| formula | symmetry | system | theory | remark | result |
|---|---|---|---|---|---|
| beta-Si3N4 | P63/m | Hg on Si's site, in its lowest form at each charge | HSE06 | the supercell may bias an open shell's anisotropy; not checked against measurements | change in formation energy at a hydrostatic volume change of -1.5% (charge 0) 382 meV; change in formation energy at a hydrostatic volume change of +1.5% (charge 0) -381 meV; change in formation energy at -2% biaxial strain in the (001) plane (charge 0) 703 meV; change in formation energy at +2% biaxial strain in the (001) plane (charge 0) -785 meV; change in formation energy at -1% strain under uniaxial stress along [100] in the most favourable orientation (charge 0) 10 meV; change in formation energy at +1% strain under uniaxial stress along [100] in the most favourable orientation (charge 0) -200 meV |
| α-quartz silica | - | Pt substituting for Si (PtSi), lowest-energy structure taken separately for each charge | HSE06 | the spin is unsure; the supercell may bias an open shell's anisotropy; not checked against measurements | change in formation energy at a hydrostatic volume change of -1.5% (charge +1, Fermi level at the valence band top) -5 meV; change in formation energy at a hydrostatic volume change of +1.5% (charge +1, Fermi level at the valence band top) 15 meV; change in formation energy at -2% biaxial strain in the (001) plane (charge +1, Fermi level at the valence band top) -141 meV; change in formation energy at +2% biaxial strain in the (001) plane (charge +1, Fermi level at the valence band top) 186 meV; change in formation energy at -1% strain under uniaxial stress along [100] in the most favourable orientation (charge +1, Fermi level at the valence band top) -59 meV; change in formation energy at +1% strain under uniaxial stress along [100] in the most favourable orientation (charge +1, Fermi level at the valence band top) 0 meV |